Simulation summary

reaction Al(C2H5)(acac)* → Al(acac)* + C2H5* on Al/Sc-terminated Al3Sc(111), acac: acetylacetonate by rev-vdW-DF2 -> Al-C distance in the transition state (breaking bond) 2.42 Å, magnitude of the transition state's imaginary frequency (rigid slab) 119 cm-1, net Bader charge on the adsorbate in the transition state -0.91 e, zero-point correction to the forward barrier -0.02 eV